Formula; Case; Functional; Remark; Result
gas-phase insertion TaH3Cp2 + GeH2 → TaH2(GeH3)Cp2; -; ωB97X-D3(BJ); -; "change in entropy from reactants to products at 298 K and 1 bar -154.7 J/(mol K); zero-point energy difference (products minus reactants) 15.7 kJ mol⁻¹"
amorphous oxide of In and Ga in the atomic ratio 2:1; O atom (bonded to 3 In and 1 Ga at 1.91 to 2.38 Å), quenched structure 5, no defects; LAK on r2SCAN geometries; "such values missed their lab check; a learned potential made the glass"; NQCC C_Q for ¹⁷O -2.15 MHz
amorphous oxide of In and Zn in the atomic ratio 2:1; "O atom (of a hydroxyl; neighbours In at 2.19 Å (which has 6 O), In at 2.22 Å (6 O), In at 2.25 Å (6 O); H at 1.012 Å; 1.01 Å from the defect) at interstitial H (charge +1; as a hydroxyl; nearest metals In at 2.6 Å, In at 2.7 Å, In at 2.8 Å, In at 2.9 Å and In at 3.0 Å), 1 eV smearing, energy calibration from the experimental ZnO peak position"; LAK with a full core hole on r2SCAN geometries; "such values missed their lab check; a learned potential made the glass"; "rising-edge energy at 0.25 Mb in the O K-edge absorption spectrum 533.34 eV; E_centroid (O K-edge XAS, 528–548 eV) 539.64 eV; O K-edge XAS peak position (1st of 2 peaks) 535.4 eV; O K-edge XAS peak position (peak 2 of 2) 539.0 eV"
Ga on As's site near the interface of pseudomorphic In0.5Ga0.5As on InP(001); 1.0 Å into the In0.5Ga0.5As from interface 1, at a site bonded to 1 Ga + 3 In; HSE06 hybrid DFT; one site in one model; "spin-only total magnetic moment of the supercell, charge state +1 1 μ_B; nearest-neighbor distance of the Ga atom, to Ga, charge state +1 2.417 Å; IAO partial charge on Ga (charge state +1) -0.13 e; maximum Hirshfeld spin moment on a single atom (Ga), charge state +1 0.24 μ_B"
adsorbate-free MgO(100); ordered monolayer of the alcohol C12H26O (R-OH → RO* + H*, R = dodecyl, H* on a surface anion), 2-molecule cell, 3.25 molecules/nm²; BEEF-vdW on rev-vdW-DF2 geometries; "this kind of calculation missed its lab check; such changes were mostly too negative; protons moved, so the layer isn't quite the equation's product"; Φ_coated − Φ_uncoated (step in E_vac at zero band bending) 0.09 eV
polar orthorhombic (Pca21) Hf0.75Zr0.25O2 with Si on 6.25% of the cation sites; mechanically free, single Hf23Zr7Si2O64 SQS, monodomain, long axis as 1, polarization as 3, sign of P taken from the fluorite reference; HSE06 hybrid DFT; not checked against measurements; "elastic constant C44 86 GPa; elastic constant C55 18 GPa; elastic constant C66 94 GPa"
Re_3 cluster on monolayer MoTe2; prior to any reaction with the substrate; r2SCAN+rVV10; "this method missed its lab check; rests on an intact structure that is metastable against reacting with the surface; the flat form isn't level"; E(heaped or upright) − E(flat-lying) -0.26 eV
amorphous InGaZnO4 with 6.9 OH per nm²; adsorbed product of the step O-H* + O-Ta(NtBu)(NEt2)2* → (O)2Ta(NtBu)(NEt2)* + HNEt2 (earlier: Ta(NtBu)(NEt2)3 binds at O-H and loses NEt2 as HNEt2), coverage 0.86 per nm²; r2SCAN on r2SCAN+rVV10 geometries; "one small patch, and a learned potential made the glass; the surface is metastable, as it has a lower form; the product may have lower forms"; vacuum level (VL) shift due to the adsorbate, referenced to the adsorbate-free surface 0.28 eV
the gas-phase protolysis Zr(NH2)Cl3 + NH3 → Zr(NH2)2Cl2 + HCl; -; r2SCAN-D4//ωB97X-D3(BJ); the same calculation in ωB97M-V missed its lab check on transition metals' reaction enthalpies; ΔrH(298 K) 87.4 kJ mol⁻¹
transition state for the gas-phase ligand-exchange reaction ReF6 + AlCl3 → ReClF5 + AlCl2F; doublet channel, step 1 (of 2); ωB97X-D3(BJ); -; "Al–F distance (bond formed in the reaction) 1.90 Å; Al-F MBO (bond formed on reaction) 0.45"
interstitial C defect in the near-interface region of an Al2O3/4H-SiC(0001) stack; 1.1 Å into amorphous Al2O3 from interface 1 (Si face, (0001), of 4H-SiC), bonded to 1 Al + 2 O at charge +2 and to 3 Al + 1 O at charge -2; TASK; "one site in one model; includes a wider rearrangement of the stack; its depth differs with its charge; the same calculation in HSE06 missed its lab check"; effective U for charge state 0 0.85 eV
wurtzite AlN; Vac_Al–Ge_Al center, charge +1, spin 3/2, about Cs symmetry, nucleus: N with 3 Al at 1.88 to 1.89 Å, with the most spin, mean of 2 alike; r2SCAN on HSE06 geometries; in a test radical the isotropic part was over 25% off the all-electron value; "isotropic ¹⁴N hfcc 16.8 MHz; axial part b of the ¹⁴N hyperfine interaction (A∥ = a_iso + 2b) 12.1 MHz"
thermal ALD of CuAl on Al/Cu-terminated η2-CuAl(001) (axes b < c < a) from Cu(P(CH3)3)Cp, then AlI3, then H2; doses: 10 Pa for 2 s then 100 Pa for 10 s then 100 Pa for 10 s, with 5 s purges; a mean-field microkinetic model on optB88-vdW//rev-vdW-DF2 (worse than guessing on published processes); "this model missed its lab check; the precursor already loosens a ligand as it lands; the model has no sink for the precursor's carbon, so any that stays limits growth; self-limited growth, off the film's composition"; "net areal density of Al atoms added per cycle at 100 °C 0.00 atoms/nm²; net areal density of Cu atoms added per cycle at 100 °C 0.90 atoms/nm²"
reaction AlH3(N(CH3)3)* → AlH2(N(CH3)3)* + H* on Al-terminated Al3Ti(110) precovered with 3.6 CH3CH(CH3)O per nm²; 1.4 nm² surface supercell; rev-vdW-DF2; the layer rearranges into a higher form than its reference, and a lower one may exist; "r(Al···H) of the scissile bond in the transition structure 2.25 Å; rigid-slab imaginary frequency at the first-order saddle point, given as a positive number 307 cm^-1; total net Bader charge of the adsorbed species in the TS geometry -1.16 e; ZPE correction to the forward barrier -0.07 eV"
NH2/NH-terminated β-Si3N4(10-10) with 4.5 NH2 nm⁻² and 4.5 NH nm⁻²; Ga atom (bonded to 3 C, and to N of the surface) of intact adsorbed GaMe3, adsorbed at a surface density of 0.76 × 10¹⁴ per cm²; r2SCAN on r2SCAN+rVV10 geometries; -; "Bader charge on Ga in the ground state 1.32 e; Bader atomic charge q(Ga) in the core-hole final state, hole charge counted 1.59 e; Bader electrons gained by the adsorbate upon core-hole creation (overestimates the charge transfer) 0.17"
net reaction W(CO)6(gas) + 18 H2(gas) → W(solid) + 6 CH4(gas) + 6 H2O(gas); -; r2SCAN+rVV10//rev-vdW-DF2; this method missed its lab check, putting depositions too far uphill; "electronic energy change of the reaction, ΔE -13.34 eV; Gibbs free energy change at 200 °C for gaseous reactants and products each at 1 bar -6.75 eV; Gibbs free energy change at 300 °C for gaseous reactants and products each at 1 bar -6.00 eV; Gibbs free energy change at 400 °C for gaseous reactants and products each at 1 bar -5.18 eV"